Q: What does r2SCAN+rVV10 give for the ligand transfer O* + COF2 → O-COF* + F*, which hands F to a top Y atom (originally bonded to 5 O) on clean (111) surface of bixbyite Y2O3 (surface unit cell of 1.94 nm²) (remark: the saddle covers only a later part of the step)?
A: The transition-state Bader charge of the reacting Y atom is 2.22 e, the transition-state Bader charge of the reacting O atom is -1.36 e, the transition-state Bader charge of the reacting C atom is 2.35 e and the transition-state Bader charge of the reacting F atom is -0.82 e.